First-principles data

With r2SCAN+rVV10 shifted to the HSE06 gap, we obtain for Cs2Mg2BiSb (P4mm) a RI (long-wavelength limit) of 2.81, a high-frequency relative permittivity of 7.87, a n(589 nm) of 3.40, a birefringence Δn at long wavelengths of 0.128, a birefringence (λ = 589 nm) of 0.231 and an optical absorption edge at 1 μm⁻¹ (direct transitions only) of 1.73 eV.
Calculations on Ag2ZnSiO4 (Pc) with r2SCAN shifted to the HSE06 gap yield a RI (long-wavelength limit) of 1.92, a high-frequency relative permittivity of 3.68, a n(589 nm) of 1.99, a birefringence Δn at long wavelengths of 0.005, a birefringence (λ = 589 nm) of 0.011 and an optical absorption edge at 1 μm⁻¹ (direct transitions only) of 2.61 eV.
With r2SCAN+rVV10 shifted to the HSE06 gap, we obtain for C14H6CuN7 (C2221) a RI (long-wavelength limit) of 1.82, a high-frequency relative permittivity of 3.33, a n(589 nm) of 1.91, a birefringence Δn at long wavelengths of 0.131, a birefringence (λ = 589 nm) of 0.126 and a reciprocal dispersive power of 11.
With r2SCAN shifted to the HSE06 gap, we obtain for Na2Be2F7 (C2/m) a RI (long-wavelength limit) of 1.39, a high-frequency relative permittivity of 1.92, a n(589 nm) of 1.43, a birefringence Δn at long wavelengths of 0.250, a birefringence (λ = 589 nm) of 0.323 and a reciprocal dispersive power of 10.
With r2SCAN shifted to the HSE06 gap, we obtain for LiBaBO3 (P21/c) a RI (long-wavelength limit) of 1.72, a high-frequency relative permittivity of 2.95, a n(589 nm) of 1.74, a birefringence Δn at long wavelengths of 0.059, a birefringence (λ = 589 nm) of 0.062 and a reciprocal dispersive power of 59.
Calculations on C15H9N3O2 (P-1) with r2SCAN+rVV10 shifted to the HSE06 gap yield a RI (long-wavelength limit) of 1.96, a high-frequency relative permittivity of 3.86, a n(589 nm) of 2.09, a birefringence Δn at long wavelengths of 0.688, a birefringence (λ = 589 nm) of 0.876 and a reciprocal dispersive power of 8.7.
Calculations on AuInTe2 (Pccm) with r2SCAN+rVV10 shifted to the HSE06 gap yield a RI (long-wavelength limit) of 3.05, a high-frequency relative permittivity of 9.28, a n(589 nm) of 3.60, a birefringence Δn at long wavelengths of 0.248, a birefringence (λ = 589 nm) of 0.345 and an optical absorption edge at 1 μm⁻¹ (direct transitions only) of 1.89 eV. Experiment gives AuInTe2 (chalcopyrite, I-42d) a refractive index of 3.3 (film, at 650 nm).
With r2SCAN shifted to the HSE06 gap, we obtain for RbK2GdV2O8 (P-3m1) a RI (long-wavelength limit) of 1.83, a high-frequency relative permittivity of 3.36, a n(589 nm) of 1.87, a birefringence Δn at long wavelengths of 0.064, a birefringence (λ = 589 nm) of 0.067 and a reciprocal dispersive power of 29.
Calculations on RbLiThO3 (Cmcm) with r2SCAN shifted to the HSE06 gap yield a RI (long-wavelength limit) of 1.79, a high-frequency relative permittivity of 3.19, a n(589 nm) of 1.81, a birefringence Δn at long wavelengths of 0.114, a birefringence (λ = 589 nm) of 0.122 and a reciprocal dispersive power of 43.
With r2SCAN shifted to the HSE06 gap, we obtain for Cs2Ga2As2O7 (Imm2) a RI (long-wavelength limit) of 1.72, a high-frequency relative permittivity of 2.95, a n(589 nm) of 1.75, a birefringence Δn at long wavelengths of 0.037, a birefringence (λ = 589 nm) of 0.041 and a reciprocal dispersive power of 36.
Calculations on CsTbGeS4 (P21) with r2SCAN+rVV10 shifted to the HSE06 gap yield a RI (long-wavelength limit) of 2.19, a high-frequency relative permittivity of 4.79, a n(589 nm) of 2.28, a birefringence Δn at long wavelengths of 0.088, a birefringence (λ = 589 nm) of 0.108 and a reciprocal dispersive power of 18.
With r2SCAN shifted to the HSE06 gap + spin-orbit coupling, we obtain for SrYb(CN2)Br2 (Cm) a RI (long-wavelength limit) of 1.91, a high-frequency relative permittivity of 3.64, a n(589 nm) of 2.00, a birefringence Δn at long wavelengths of 0.221, a birefringence (λ = 589 nm) of 0.246 and an optical absorption edge at 1 μm⁻¹ (direct transitions only) of 2.71 eV.
Calculations on LiPbSeI (R3m) with r2SCAN+rVV10 shifted to the HSE06 gap yield a RI (long-wavelength limit) of 2.69, a high-frequency relative permittivity of 7.21, a n(589 nm) of 2.96, a birefringence Δn at long wavelengths of 0.027, a birefringence (λ = 589 nm) of 0.044 and an optical absorption edge at 1 μm⁻¹ (direct transitions only) of 2.50 eV.
With r2SCAN+rVV10 shifted to the HSE06 gap, we obtain for C14H9ClN2 (P21) a RI (long-wavelength limit) of 1.97, a high-frequency relative permittivity of 3.89, a n(589 nm) of 2.11, a birefringence Δn at long wavelengths of 0.077, a birefringence (λ = 589 nm) of 0.155 and a reciprocal dispersive power of 8.1.
Calculations on Rb5O2F (Cmcm) with r2SCAN+rVV10 shifted to the HSE06 gap yield a RI (long-wavelength limit) of 1.71, a high-frequency relative permittivity of 2.93, a n(589 nm) of 1.85, a birefringence Δn at long wavelengths of 0.059, a birefringence (λ = 589 nm) of 0.246 and an optical absorption edge at 1 μm⁻¹ (direct transitions only) of 1.56 eV.
Calculations on SrNpBr6 (C2/m) with r2SCAN+rVV10 shifted to the HSE06 gap yield a RI (long-wavelength limit) of 1.85, a high-frequency relative permittivity of 3.42, a n(589 nm) of 1.91, a birefringence Δn at long wavelengths of 0.028, a birefringence (λ = 589 nm) of 0.030 and a reciprocal dispersive power of 19.
With r2SCAN shifted to the HSE06 gap, we obtain for Cm2SnS5 (Pbam) a RI (long-wavelength limit) of 2.98, a high-frequency relative permittivity of 8.89, a n(589 nm) of 3.33, a birefringence Δn at long wavelengths of 0.086, a birefringence (λ = 589 nm) of 0.206 and an optical absorption edge at 1 μm⁻¹ (direct transitions only) of 1.14 eV.
Calculations on PbMnPaO6 (C2) with r2SCAN shifted to the HSE06 gap yield a RI (long-wavelength limit) of 2.20, a high-frequency relative permittivity of 4.82, a n(589 nm) of 2.27, a birefringence Δn at long wavelengths of 0.144, a birefringence (λ = 589 nm) of 0.154 and a reciprocal dispersive power of 21.
Calculations on YInTe2 (C2/m) with r2SCAN+rVV10 shifted to the HSE06 gap yield a RI (long-wavelength limit) of 3.20, a high-frequency relative permittivity of 10.2, a n(589 nm) of 4.04, a birefringence Δn at long wavelengths of 0.382, a birefringence (λ = 589 nm) of 0.933 and an optical absorption edge at 1 μm⁻¹ (direct transitions only) of 1.74 eV.
With r2SCAN+rVV10 shifted to the HSE06 gap, we obtain for Rb2PdI3F (Amm2) a RI (long-wavelength limit) of 2.03, a high-frequency relative permittivity of 4.14, a n(589 nm) of 2.24, a birefringence Δn at long wavelengths of 0.492, a birefringence (λ = 589 nm) of 0.806 and an optical absorption edge at 1 μm⁻¹ (direct transitions only) of 2.47 eV.
With r2SCAN+rVV10 shifted to the HSE06 gap, we obtain for Cs2PdBi2 (Cmcm) a RI (long-wavelength limit) of 3.24, a high-frequency relative permittivity of 10.5, a n(589 nm) of 3.15, a birefringence Δn at long wavelengths of 0.409, a birefringence (λ = 589 nm) of 0.360 and an optical absorption edge at 1 μm⁻¹ (direct transitions only) of 1.30 eV.
With r2SCAN+rVV10 shifted to the HSE06 gap, we obtain for CsPbInBr6 (P312) a RI (long-wavelength limit) of 1.85, a high-frequency relative permittivity of 3.41, a n(589 nm) of 1.90, a birefringence Δn at long wavelengths of 0.039, a birefringence (λ = 589 nm) of 0.046 and a reciprocal dispersive power of 21.
Calculations on Na4MnGe2Se6 (C2) with r2SCAN shifted to the HSE06 gap yield a RI (long-wavelength limit) of 2.33, a high-frequency relative permittivity of 5.44, a n(589 nm) of 2.49, a birefringence Δn at long wavelengths of 0.139, a birefringence (λ = 589 nm) of 0.157 and an optical absorption edge at 1 μm⁻¹ (direct transitions only) of 2.88 eV.
Calculations on C30H28Cl2N4O2Pt (P-1) with r2SCAN+rVV10 shifted to the HSE06 gap yield a RI (long-wavelength limit) of 1.82, a high-frequency relative permittivity of 3.30, a n(589 nm) of 1.87, a birefringence Δn at long wavelengths of 0.194, a birefringence (λ = 589 nm) of 0.231 and a reciprocal dispersive power of 20.
With r2SCAN+U shifted to the HSE06 gap, we obtain for KNa4FeO4 (Pbca) a RI (long-wavelength limit) of 1.69, a high-frequency relative permittivity of 2.86, a n(589 nm) of 1.74, a birefringence Δn at long wavelengths of 0.018, a birefringence (λ = 589 nm) of 0.021 and a reciprocal dispersive power of 20.
With r2SCAN shifted to the HSE06 gap, we obtain for MgAl2O4 (R3m) a RI (long-wavelength limit) of 1.68, a high-frequency relative permittivity of 2.81, a n(589 nm) of 1.69, a birefringence Δn at long wavelengths of 0.000, a birefringence (λ = 589 nm) of 0.000 and a reciprocal dispersive power of 76. When MgAl2O4 (Fd-3m) is measured, the electronic permittivity is 3 (square of refractive index). When MgAl2O4 (spinel, Fd-3m) is measured, the refractive index is 1.719 (at 589 nm, artificial).
With r2SCAN shifted to the HSE06 gap, we obtain for NaLi2BeF6 (C2/c) a RI (long-wavelength limit) of 1.37, a high-frequency relative permittivity of 1.87, a n(589 nm) of 1.39, a birefringence Δn at long wavelengths of 0.215, a birefringence (λ = 589 nm) of 0.259 and a reciprocal dispersive power of 21.
With r2SCAN shifted to the HSE06 gap + spin-orbit coupling, we obtain for HfRhBi (F-43m) a RI (long-wavelength limit) of 4.15, a high-frequency relative permittivity of 17.2, a n(589 nm) of 4.93, an optical absorption edge at 1 μm⁻¹ (direct transitions only) of 0.84 eV, a calculated absorption onset energy minus bandgap of 0.08 eV and an optical absorption edge at 10 μm⁻¹ (direct transitions only) of 1.81 eV.
With r2SCAN shifted to the HSE06 gap, we obtain for RbLiZnSe2 (I-4m2) a RI (long-wavelength limit) of 2.18, a high-frequency relative permittivity of 4.74, a n(589 nm) of 2.29, a birefringence Δn at long wavelengths of 0.048, a birefringence (λ = 589 nm) of 0.061 and a reciprocal dispersive power of 13.
With r2SCAN+rVV10 shifted to the HSE06 gap, we obtain for CsYZnCl6 (P312) a RI (long-wavelength limit) of 1.66, a high-frequency relative permittivity of 2.75, a n(589 nm) of 1.68, a birefringence Δn at long wavelengths of 0.011, a birefringence (λ = 589 nm) of 0.013 and a reciprocal dispersive power of 41.
Calculations on Eu3GdV4O16 (C222) with r2SCAN shifted to the HSE06 gap yield a RI (long-wavelength limit) of 1.95, a high-frequency relative permittivity of 3.81, a n(589 nm) of 1.99, a birefringence Δn at long wavelengths of 0.168, a birefringence (λ = 589 nm) of 0.190 and a reciprocal dispersive power of 31.
Calculations on FeHf(SO4)3 (Cc) with r2SCAN+U shifted to the HSE06 gap yield a RI (long-wavelength limit) of 1.63, a high-frequency relative permittivity of 2.65, a n(589 nm) of 1.65, a birefringence Δn at long wavelengths of 0.002, a birefringence (λ = 589 nm) of 0.002 and a reciprocal dispersive power of 47.